r2SCAN predicts that tetragonal SrRh₂P₂ (I4/mmm, no. 139) has a N(E) within ~0.4 eV of E_F of 0.634 states/eV per atom.

PBEsol predicts that trigonal Rh₂NiIn₃ (P3̄m1, no. 164) has a N(E) within ~0.4 eV of E_F of 0.551 states/eV per atom.

r2SCAN+SOC gives hexagonal Ti₆PtGe₂ (P6̄2m, no. 189) a N(E) within ~0.4 eV of E_F of 0.917 states/eV per atom.

r2SCAN+D4 gives B_C (site 3 of 7) in monoclinic SiC (Cm, no. 8) (with 14.3% boron) a N(E) within ~0.4 eV of E_F of 0.125 states/eV per atom.

PBEsol gives Co_Mo (12-fold site) in tetragonal Mo₃B₂ (P4/mbm, no. 127) (1-in-18 replacement) a N(E) within ~0.4 eV of E_F of 0.525 states/eV per atom.

r2SCAN+SOC gives Pt_Au in orthorhombic Au₂CuSn₃ (Cmcm, no. 63) (with 25% platinum) a N(E) within ~0.4 eV of E_F of 0.362 states/eV per atom.

SOGGA predicts that orthorhombic Cu₂ZnPbS₄ (Pmn2₁, no. 31) has a N(E) within ~0.4 eV of E_F of 0.412 states/eV per atom.

rVV10 gives Ni_Cu in orthorhombic LaCu₂Sb₂Se₂O₄ (Fmmm, no. 69) (1-in-6 replacement) (remark: doubtful: it relaxed to a cell whose proportions differ from the given one's by over 8%) a N(E) within ~0.4 eV of E_F of 0.363 states/eV per atom, a degree of spin polarisation around E_F of -6.06 %, a total spin moment per cell of 0.829 Bohr magnetons and a largest on-site spin moment of 0.529 Bohr magnetons.